Calculated properties

Li on Zr's site in ZrO2 (space group Pca21) was studied in DD-RSH-CAM, where its distance from the Li atom to its nearest neighbour, O (charge -3) equals 2.03 Å and its displacement of the Li atom from the lattice site (charge -3) equals 0.34 Å.
Interstitial Li in B-Ta2O5 (space group C2/c) was studied in DD-RSH-CAM (remark: this charge state isn't settled), where its distance from the Li atom to its nearest neighbour, O (charge +1) equals 1.96 Å and its distance from the Li atom to its nearest neighbour, O (charge 0) equals 1.93 Å.
Within HSE06, interstitial Li in WO3 (space group P21/c) is found to have a distance from the Li atom to its nearest neighbour, O (charge +1) of 2.14 Å and a distance from the Li atom to its nearest neighbour, O (charge 0) of 2.07 Å.
Interstitial Li in rutile SnO2 was studied in HSE06, where its distance from the Li atom to its nearest neighbour, O (charge +1) equals 1.84 Å.